DFT results

Formula  Symmetry  System  Functional  Remark  Result
gallium monophosphide  -  Si-vacancy pair (Si_Ga–Va_P), charge 0, atom: P with 1 Si at 2.32 Å and 3 Ga at 2.36 to 2.38 Å, 2.3 Å from the defect  r2SCAN ΔSCF  such values missed their lab check, which had only other elements; one k-point can split like atoms by about 0.3 eV  ΔEB(P 2p) relative to the perfect crystal 0.07 eV; initial-state component of the phosphorus 2p XPS chemical shift, referenced to the defect-free host 0.10 eV; core-hole screening component of the phosphorus 2p XPS chemical shift vs. the defect-free crystal -0.03 eV
h-BN  P63/mmc  Al on B's site, at the measured lattice, charge -1, spin 1/2, about Cs symmetry, nucleus: N with 2 B at 1.41 Å and 1 Al at 1.79 Å, 3.34 Å from the atom with the most spin  PBEsol on HSE06 geometries  this charge is never the stable one  isotropic hyperfine parameter A_iso of ¹⁴N 11.3 MHz; ¹⁴N anisotropic hyperfine constant b (A∥ = a + 2b) 2.31 MHz; ¹⁴N nuclear quadrupole coupling constant -2.44 MHz; spin-up minus spin-down electron count in the atom's Voronoi cell 0.047 electrons